Task: estimate the r2SCAN+rVV10 result for AlN in the zinc blende structure with beryllium occupying 6.25% of the cation sites and compensating vacancies at 2.08% of the nitrogen sites (stress-free, Al₄₅Be₃N₄₇ SQS supercell, one configuration).
Answer: volume per cation site 20.64 Å³

Task: estimate the r2SCAN+rVV10 result for AlN in the flat-layer P6_3/mmc-type hexagonal structure (planarity imposed), 8.33% of cation sites occupied by Sc (+2% biaxial strain relative to the wurtzite phase's (0001) plane, one Al₄₄Sc₄N₄₈ SQS cell).
Answer: volume per cation site 19.21 Å³, c/a ratio 1.348 and mean in-plane stress (positive if tensile) -19.5 GPa

Q: What does r2SCAN+rVV10 give for polar orthorhombic (Pca21) Hf₀.₅Zr₀.₅O₂ with La on 6.25% of the cation sites and compensating vacancies on 1.56% of the O sites (ε = -3% (biaxial), (111) film, Hf₁₅Zr₁₅La₂O₆₃ SQS supercell, uniform P reversal, spacer and polar layers trading places)?
A: The volume per cation site (at the transition state) is 33.51 Å³ and the calculated band gap (at the transition state) is 4.0 eV.

Task: estimate the r2SCAN+rVV10 result for layered hexagonal GaN co-doped with 16.7 cat% Ca and 16.7 cat% Si, held flat (stress-free, Ga₃₂Ca₈Si₈N₄₈ SQS supercell, one configuration).
Answer: volume per cation site 23.24 Å³ and c/a ratio 1.380

Q: What does r2SCAN+rVV10 give for ZnO in the flat-layer P6_3/mmc-type hexagonal structure (planarity imposed), 50% of cation sites occupied by Mg (-3% biaxial strain relative to the wurtzite phase's (0001) plane, one Zn₂₄Mg₂₄O₄₈ SQS cell)?
A: The volume per cation site is 22.22 Å³, the c/a ratio is 1.642 and the mean in-plane stress (positive if tensile) is -23.3 GPa.

Q: What does r2SCAN+rVV10 give for layered hexagonal phase of GaN with hafnium on 18.8% of the cation sites and a compensating cation-vacancy concentration of 6.25% of those sites, constrained to stay flat (stress-free, Ga₃₆Hf₉N₄₈ SQS supercell, one configuration)?
A: The volume per cation site is 23.05 Å³ and the c/a ratio is 1.371.

Task: estimate the r2SCAN+rVV10 result for HfO₂ in the orthorhombic Pbcn structure with 3.12% Ni on the cation sublattice and 1.56% charge-compensating vacancies on the O sublattice (stress-free, Hf₃₁NiO₆₃ SQS supercell, one configuration).
Answer: volume per cation site 36.31 Å³ and net spin moment of the cell (from a start with parallel spins) 2 μB

Q: What does r2SCAN+rVV10 give for wurtzite AlN with Sc on 25% of the cation sites ((0001) film at +3% biaxial strain, one quasi-random Al36Sc12N48 cell, lowest unconstrained path found for polarization reversal in 48 formula units)?
A: The volume per cation site (at the transition state) is 22.77 Å³, the c/a ratio (at the transition state) is 1.441 and the calculated band gap (at the transition state) is 2.9 eV.

Q: What does r2SCAN+rVV10 give for polar orthorhombic (Pca21) ZrO₂ with Mg on 3.12% of the cation sites and compensating vacancies on 1.56% of the O sites (ε = +2% (biaxial), (111) film, Zr₃₁MgO₆₃ SQS supercell, uniform P reversal, spacer and polar layers trading places)?
A: The volume per cation site (at the transition state) is 34.52 Å³ and the calculated band gap (at the transition state) is 4.2 eV.

Q: What does r2SCAN+rVV10 give for polar orthorhombic (Pca21) ZrO₂ with Ca on 3.12% of the cation sites and compensating vacancies on 1.56% of the O sites (on a (001) polar-phase template at 0% epitaxial strain, in its own energetically favored orientation, one Zr₃₁CaO₆₃ quasirandom configuration)?
A: The volume per cation site is 34.07 Å³ and the mean in-plane stress (positive if tensile) is 0.0 GPa.

Q: What does r2SCAN+rVV10 give for polar orthorhombic (Pca21) Hf0.5Zr0.5O2 with S on 3.12% of the anion sites (stress-free, one quasi-random Hf16Zr16O62S2 cell, uniform polarization reversal through the tetragonal structure) (remark: the tetragonal structure is distorted)?
A: The volume per cation site (at the transition state) is 34.89 Å³ and the calculated band gap (at the transition state) is 3.2 eV.

Task: estimate the r2SCAN+rVV10 result for wz-Zn₀.₆₇Mg₀.₃₃O with 2.08% of the O sites vacant and no compensating defects (stress-free, Zn₃₂Mg₁₆O₄₇ SQS supercell, one configuration).
Answer: volume per cation site 23.21 Å³, c/a ratio 1.592 and mean internal parameter u 0.3830

Q: What does r2SCAN+rVV10 give for (Ca, Ti)-codoped w-AlN with Ca on 8.33% and Ti on 8.33% of cation sites (stress-free, Al₄₀Ca₄Ti₄N₄₈ SQS supercell, one configuration)?
A: The volume per cation site is 21.98 Å³, the c/a ratio is 1.579 and the mean internal parameter u is 0.3855.